Computed values

SnBi2Te4 (R-3m) by rVV10 -> volume 35.5 Å³ per atom
GaAlN2 (gallium aluminum nitride) (P-4m2, no. 115), ε_biax = +0.8% in the (001) plane by PBEsol -> volume 11.0 Å³ per atom